DFT results

When CuZn2GaTe4 in I-42m is calculated with r2SCAN+rVV10, the calculated density is 5.85 g cm⁻³, the E_compound − E_competing phases is 5 meV/atom and the cohesive energy of the solid is 2.99 eV/atom.
When ordered GaSe0.75S0.25 in P6_3mc, #186 is calculated with r2SCAN+rVV10, the calculated density is 4.78 g cm⁻³, the E_compound − E_competing phases is 8 meV/atom and the cohesive energy of the solid is 3.61 eV/atom.
We ran r2SCAN+rVV10 on AgIn3Sb2Se2 in P-4m2 and found that its calculated density is 5.70 g cm⁻³, its E_compound − E_competing phases is 62 meV/atom and its cohesive energy of the solid is 3.08 eV/atom.
We ran r²SCAN on Sc2SbTe in R-3m, #166 and found that its calculated density is 5.51 g cm⁻³, its E_compound − E_competing phases is 34 meV/atom, its cohesive energy of the solid is 4.44 eV/atom and its N(E_F) is 0.53 per eV per atom.
We ran r²SCAN on LaCo5Ge3 in Pnma, #62 and found that its calculated density is 8.10 g cm⁻³, its E_compound − E_competing phases is 106 meV/atom, its cohesive energy of the solid is 4.57 eV/atom and its N(E_F) is 0.47 per eV per atom.
When RhSnS in P2_1/c, #14 is calculated with r²SCAN, the calculated density is 7.48 g cm⁻³, the E_compound − E_competing phases is -5 meV/atom and the cohesive energy of the solid is 4.46 eV/atom.
We ran r²SCAN on SrNd4Si3O13 in P6_3, #173 and found that its calculated density is 5.60 g cm⁻³ and its E_compound − E_competing phases is -34 meV/atom.
When Y5Au2 in C2/c, #15 is calculated with r²SCAN, the calculated density is 7.02 g cm⁻³, the E_compound − E_competing phases is 29 meV/atom, the cohesive energy of the solid is 4.50 eV/atom and the N(E_F) is 0.83 per eV per atom.
We ran r²SCAN on Ca3PdZn2 in Pnma, #62 and found that its calculated density is 3.80 g cm⁻³, its E_compound − E_competing phases is 16 meV/atom, its cohesive energy of the solid is 2.63 eV/atom and its N(E_F) is 0.64 per eV per atom.
When Hf4NiAs in I422, #97 is calculated with r²SCAN, the calculated density is 12.74 g cm⁻³, the E_compound − E_competing phases is 31 meV/atom, the cohesive energy of the solid is 6.11 eV/atom and the N(E_F) is 1.04 per eV per atom.
We ran r²SCAN on PHS2 in Pna2_1, #33 and found that its calculated density is 1.86 g cm⁻³, its E_compound − E_competing phases is 30 meV/atom and its cohesive energy of the solid is 3.08 eV/atom.
When Au2HgIn2Sn in P-4m2, #115 is calculated with r²SCAN, the calculated density is 10.86 g cm⁻³, the E_compound − E_competing phases is 24 meV/atom, the cohesive energy of the solid is 2.74 eV/atom and the N(E_F) is 0.31 per eV per atom.